Calculated properties

r2SCAN meta-GGA gives a Zn atom (bonded to 4 O; to 5 O without the defect; 2.51 Å from the defect) at an O vacancy holding one H (charge +1; as H on metal; the missing O was bonded to 2 Ga and 2 Zn; nearest metals Ga at 1.8 Å, Ga at 2.3 Å, Zn at 2.3 Å, Zn at 2.5 Å and Zn at 3.2 Å) in amorphous In-Ga-Zn oxide (In:Ga:Zn = 1:3:6) (remark: not checked against measurements; a learned potential made the glass; without the cell's charged background, about 0.2 eV higher per unit of positive charge; with the core hole its sign may differ) an initial-state Zn 1s binding-energy shift (relative to its element's mean in the defect-free film) of 0.26 eV and an initial-state Zn 1s binding-energy shift (relative to the same atom without the defect) of 0.44 eV.

r2SCAN meta-GGA gives an O atom (bonded to 4 In at 2.18 to 2.31 Å) (the lower in coupling of 2 such) in amorphous In2O3 (defect-free, melt-quenched sample 4) (remark: such values missed their lab check; a learned potential made the glass) a quadrupole coupling C_Q of ¹⁷O of -1.70 MHz and a field-gradient asymmetry η of 0.70.

B2GP-PLYP-D3(BJ)//ωB97X-D3(BJ) predicts that gaseous MoOCl(NMe2) (name: chloro(dimethylamido)oxomolybdenum) (remark: not checked against measurements) has an anion vertical detachment energy of 1.44 eV.

HSE06-D3(BJ)//r2SCAN+rVV10 predicts that the reaction O-H* + SiH(NMe2)3 → O-Si(NMe2)3* + H2 (first ligand exchange) on α-cristobalite SiO2(101) with 4.9 single Si-OH groups per nm² (cell cross-section 1.63 nm² parallel to the surface) (remark: r2SCAN+rVV10 missed its lab check on barriers) has an activation barrier (from the adsorbed state) of 1.90 eV, a transition-state energy (relative to the separated reactants) of 0.89 eV, a reverse barrier (from the adsorbed products) of 2.78 eV and an overall barrier (largest rise from any state to a later one, desorption included) of 1.90 eV.